We ran HSE06 ΔSCF on a Si atom (bonded to 3 N at 1.68 to 1.75 Å and 1 Si at 2.39 Å; 0.8 Å into the amorphous Si3N4 from the interface) in a stack of Si(001)–Si3N4 interface (remark: atoms' shifts narrowly missed their lab check; one small model of the interface; the frozen core made Si's shifts 12% too large in test molecules; includes this model's interface dipole) and found that its core-level Si 2p binding-energy shift (relative to the mean line inside the Si) is 1.58 eV.

When an ordered monolayer of the thiol C11H24S (R-SH → RS* + ½ H2, R = undecyl) on bare Cu(100) surface (molecular coverage 3.94 nm⁻², 1 per periodic cell) is calculated with BEEF-vdW on rev-vdW-DF2 geometries (remark: this kind of calculation missed its lab check; without the metal adatoms that real thiolates bind; such changes were mostly too negative), the change in work function on coating is -1.36 eV.

When gaseous GaH(NH2)2 (name: diamidohydridogallium) is calculated with CCSD(T)//ωB97X-D3(BJ), the vertical ionization energy is 9.21 eV.

We ran r2SCAN on r2SCAN+rVV10 geometries on a C atom (in C5H8InO3; bonded to O and 2 C; one of 2 alike) of the adsorbed product of the step O-In(acac)2* + H2O → O-In(OH)(acac)* + Hacac (earlier: In(acac)3 binds at O-H and loses acac as Hacac) on amorphous InGaZnO4 with 6.9 OH groups/nm² (θ = 0.86 nm⁻²) (remark: one small patch, and a learned potential made the glass; the surface is metastable, as it has a lower form; the product may have lower forms) and found that its Bader charge of C (ground state) is 0.71 e, its Bader charge of C (with the core hole, counting its charge) is -0.39 e and its adsorbate's gain of Bader electrons with the core hole (which overstates the charge transfer) is 0.16.

When SiCl3CH2CHCH2* → CH2CHCH2* + SiCl3* on Si-terminated CoSi2(111) is calculated with RPBE//rev-vdW-DF2 (remark: not checked against measurements), the reaction energy (each species adsorbed separately) is -0.57 eV.

We ran r2SCAN on V_O near the a-HfO2/a-InGaZnO4 interface (a-InGaZnO4 side, 2.8 Å from interface 2, local coordination 1 Ga + 2 In + 1 Zn, Fermi level at the valence band maximum of a-InGaZnO4, O2 molecule reference) (remark: one site in one model; the defect moves or rebonds away from this site; not converged with the cell's size; a lower structure may be missing; not checked against measurements) and found that its formation energy (charge +2) is -0.62 eV.

When Mo(CCHCHCHCH)(CH2CHCH2)(CO)2 (with cyclic CCHCHCHCH) adsorbed on the Mo(111) slab is calculated with rev-vdW-DF2 (remark: this method missed its lab check; some starts fell apart, so it may be short-lived), the formation energy (against Mo(s), CH4(g), H2O(g) and H2(g)) is 8.08 eV.

When an extra C atom in amorphous TaN (mean over cells) is calculated with r2SCAN on a learned potential's geometries (remark: a learned potential made the glass; too high, as those sites weren't relaxed in DFT), the median energy of its other sites above the most stable is 3.35 eV.

When gaseous Se(NMe2) (name: (dimethylamido)selenium) is calculated with binary-encounter-Bethe (BEB) theory on Hartree-Fock orbitals with an ωB97M-V threshold (remark: not checked against measurements), the total electron-impact ionization cross section at 8 eV is 0.0316 Å², the total electron-impact ionization cross section at 10 eV is 0.595 Å², the total electron-impact ionization cross section at 12 eV is 1.46 Å², the total electron-impact ionization cross section at 15 eV is 2.73 Å², the total electron-impact ionization cross section at 20 eV is 5.18 Å² and the total electron-impact ionization cross section at 30 eV is 8.72 Å².

When a Xe atom (no bond to the surface) of reacted XeF2 (split into Xe (with no bond to the surface) and 2 × F (on Ge)) on pristine p(2×2)-reconstructed Ge(100) with buckled dimers (θ = 0.78 nm⁻²) is calculated with r2SCAN on r2SCAN+rVV10 geometries (remark: other products may be lower), the Bader charge of Xe (ground state) is 0.06 e, the Bader charge of Xe (with the core hole, counting its charge) is 0.92 e and the adsorbate's gain of Bader electrons with the core hole (which overstates the charge transfer) is 0.15.

When the carbon recoil atom in cubic SiC [#216] (184-atom simulation box at 0 K, 4 bonded Si neighbours, knock-on along [0.32 -0.48 1] at 26° to the direction towards one of them, Si atom 1.7 Å forward along the recoil axis and 0.8 Å off it) is calculated with r2SCAN molecular dynamics, the greatest kinetic energy of any other atom (after a recoil of 11.9 eV) is 3.3 eV, the greatest kinetic energy of any other atom (after a recoil of 17.2 eV) is 4.8 eV, the greatest kinetic energy of any other atom (after a recoil of 20.6 eV) is 5.8 eV, the greatest kinetic energy of any other atom (after a recoil of 24.8 eV) is 6.8 eV, the greatest kinetic energy of any other atom (after a recoil of 29.7 eV) is 7.9 eV and the greatest kinetic energy of any other atom (after a recoil of 35.7 eV) is 9.2 eV.

We ran CCSD(T)-corrected RPA+rSE//r2SCAN+rVV10 on MeOH adsorbed on α-cristobalite SiO2(101) with 2.4 OSiMe3 and 2.4 OH per nm² (molecular adsorbate, areal density 0.61 nm⁻²) (remark: not checked against measurements; one of several forms of this termination) and found that its adsorption energy (negative if bound) is -0.69 eV.

When O_i in rhombohedral GeTe is calculated with DD-RSH-CAM (remark: a further charge may be stable; a lower state may be missing; this method missed its lab check), the highest stable charge is 0.00 e and the lowest stable charge is -2 e.

When RuO3(ads) on N-precovered Ru(0001) with an N areal density of 5.9 × 10^14 cm⁻² (periodic surface cell of 1.02 square nanometres) is calculated with rev-vdW-DF2, the net Bader charge on the adsorbate is -0.83 e, the work function change on adsorption is 0.29 eV and the highest harmonic wavenumber of the adsorbate is 939 cm-1.

When a free-standing (-111) film of 6 cation layers cut from monoclinic (P21/c) HfO2 (bare, doped with 2 In for Hf and 1 O vacancy per 44 Å² cell, dopants in the second cation layer) is calculated with r2SCAN on r2SCAN+rVV10 geometries (remark: not checked against measurements), the solution energy (taking up bixbyite In2O3 and giving off monoclinic HfO2) is 0.989 eV per In and the change on doping in the vacuum-level step (face near the dopants minus far face) is 0.08 eV.

We ran r2SCAN on tetragonal (P42/nmc) ZrO2:Ca with Ca at a cation-site fraction of 3.12% and compensating V_O at an O-site fraction of 1.56% (lattice-matched to the polar phase's (001) plane under 0% biaxial strain, own minimum-energy orientation, cation disorder from a single Zr31CaO63 SQS) (remark: the same calculation in r2SCAN+rVV10 missed its lab check) and found that its energy relative to the polar Pca21 film is 24.3 meV per formula unit.

We ran r2SCAN on the H_i–Nb_Zr center in monoclinic ZrO2 [#14] (charge 0, C1 symmetry, local vibrational mode: the highest of 3, mainly a stretch of Nb-H) and found that its isotope shift of the harmonic wavenumber (D in place of the defect's H) is -546.8 cm-1 and its harmonic H/D wavenumber ratio (D in place of the defect's H) is 1.403.

When interstitial C in 2H-MoSe2 [P63/mmc] is calculated with HSE06, the distance from the C atom to its nearest neighbour, Se (charge 0) is 1.81 Å, the distance from the C atom to its nearest neighbour, Se (charge -1) is 1.83 Å and the distance from the C atom to its nearest neighbour, Se (charge -2) is 1.85 Å.

When the exchange reaction InCl3(g) + Si2H6(g) → InHCl2(g) + SiH3SiH2Cl(g) is calculated with ωB97X-D3(BJ), the reaction entropy at 298 K and 1 bar is 23.5 J/(mol K) and the zero-point contribution to the reaction enthalpy is -1.4 kJ/mol.

We ran TASK on interstitial H near the interface of SiO2 on the polar faces of 4H-SiC (1.2 Å into the amorphous SiO2 from interface 1, the Si face, (0001), of 4H-SiC against SiO2, bonded to 1 C at charge +2, bonded to 1 Si at charge -1) (remark: one site in one model; includes a wider rearrangement of the stack; the same calculation in HSE06 missed its lab check) and found that its effective correlation energy U (charge +1) is 1.94 eV and its effective correlation energy U (charge 0) is 0.97 eV.

When a free-standing (110) slab, 1.21 nm thick, of cubic NiAl [#221] (slab of 6 atomic layers, ordered N adlayer (8.6 atoms/nm²) on the top surface, 300 K, transport along [001]) is calculated with r2SCAN (remark: not checked against measurements; the adsorbed layer is unstable against desorbing as molecules), the ballistic conductance per width (Fermi level shifted by -0.2 eV) is 12.0 G₀/nm, the ballistic conductance per width (Fermi level shifted by -0.1 eV) is 12.5 G₀/nm, the ballistic conductance per width (Fermi level shifted by +0.1 eV) is 11.6 G₀/nm and the ballistic conductance per width (Fermi level shifted by +0.2 eV) is 11.3 G₀/nm.

We ran rev-vdW-DF2 on splitting of chemisorbed NH2 into adsorbed NH and a hydrogen adatom on Si-terminated WSi2(112) with the tetragonal structure (remark: the surface itself rearranges) and found that its N-H distance in the transition state (breaking bond) is 1.54 Å, its magnitude of the transition state's imaginary frequency (rigid slab) is 1226 cm-1, its net Bader charge on the adsorbate in the transition state is -1.20 e and its zero-point correction to the forward barrier is -0.17 eV.

When gaseous AlMe2(NH2) (name: amidodimethylaluminium) is calculated with PBE0-D3(BJ)//ωB97X-D3(BJ) (remark: not checked against measurements; more diffuse functions might bind the anion more; the ion is at best metastable), the adiabatic electron affinity is -0.22 eV and the anion vertical detachment energy is 0.33 eV.

We ran r2SCAN-D4//PBE0-D3(BJ) on the gas-phase reaction [GaH2I]2 → 2 GaH2I (remark: not checked against measurements) and found that its dissociation enthalpy at 298 K is 97.5 kJ/mol.